First-principles data

DD-RSH-CAM run on rutile GeO2 (space group P42/mnm), Ba on Ge's site (remark: not converged with the cell's size; the host's gap may be too wide) finished: (+1/0) thermodynamic transition level above the valence band edge = 1.28 eV, donor ionization energy (+1/0) = 3.91 eV
HSE06 (relaxed in HSE06) run on substitutional H on an O site in amorphous indium tungsten oxide (In/W = 5/1), site average (remark: a learned potential made the glass; not checked against measurements; the RPA puts such levels lower in energy; single trapped electrons weren't searched, and may be lower in hybrids; some of its traps are shallow in r2SCAN, and may ionise in a larger cell) finished: (+1/-1) thermodynamic transition level below the conduction band edge = -0.36 eV
HSE06-D3(BJ)//r²SCAN+rVV10 run on hydroxylated wurtzite ZnO(10-10), with 3.0 terminal OH, 3.0 bridging OH and 3.0 H2O per nm², etch step *Zn + *OH + HF(g) + H2O(g) → *Zn-F + H2O(g) + H2O(g) (HF turning OH into H2O, with H2O as the proton's relay), in-plane cell area of 1.34 nm² (remark: not checked against measurements) finished: simultaneous adsorption energy of both reactant molecules (below zero when bound) = -1.30 eV, ΣE(isolated products) − ΣE(isolated reactants) = -0.31 eV, energy of the adsorbed products relative to the separated reactants = -1.24 eV, product desorption energy (total for both gas molecules) = 0.93 eV
HSE run on gallium(III) nitride (GaN), complex of a Fe-for-Ga substitution and a Li-for-Ga substitution, charge 0, spin 5/2, about C1 symmetry, nucleus: Fe with 4 N at 1.85 to 1.95 Å, part of the defect and with the most spin (remark: transition-metal guests' couplings missed their lab check; the ground state is unsure; may be spin-contaminated; the orbital term is left out, and may be large) finished: principal value of A(⁵⁷Fe) closest to zero = -11.4 MHz, principal component of the ⁵⁷Fe hyperfine tensor (second largest in magnitude) = -11.8 MHz, ⁵⁷Fe HFC tensor eigenvalue of greatest magnitude = -14.9 MHz, ⁵⁷Fe Fermi contact hyperfine term due to core spin polarization = -25.3 MHz